First-principles data

We ran DFT (r2SCAN) on In2O3 (Ia-3) with Ce on 6.25% of the In sites (1.9×10²¹ cm⁻³) (periodic array of neutral dopants, site beside 6 O, at the undoped r2SCAN lattice, site symmetry 2, no spin-orbit coupling) (remark: not checked against measurements; another form is close in energy, and other methods may prefer it; dopant states pin the Fermi level, so the carrier count is an estimate) and found that its mean energy of the minority-spin Ce f level in the conduction band (above the valence band edge) is 4.59 eV, its bottom of the minority-spin Ce f level in the conduction band (above the valence band edge) is 4.22 eV, its top of the minority-spin Ce f level in the conduction band (above the valence band edge) is 5.08 eV, its filling of the minority-spin Ce f level in the conduction band is 0.0 % and its share on Ce of the minority-spin Ce f level in the conduction band is 89 %.